Calculated properties

| formula | space group | theory | result |
|---|---|---|---|
| Rb3Ba2UO6 | C2/m | r2SCAN+U | electrons per atom (filled shells, U 5f) 2.6; band centre from the valence band top (filled shells, U 5f) -1.41 eV; electrons per atom (filled shells, O 2p) 5.0; band centre from the valence band top (filled shells, O 2p) -2.46 eV |
| Cr4Al13Si4 | F-43m | r2SCAN | electrons per atom (filled shells, Cr 3d) 5.6; band centre from the Fermi level (filled shells, Cr 3d) -2.18 eV; electrons per atom (filled shells, Al 3p) 2.0; band centre from the Fermi level (filled shells, Al 3p) -4.38 eV; electrons per atom (filled shells, Si 3p) 2.8; band centre from the Fermi level (filled shells, Si 3p) -4.30 eV |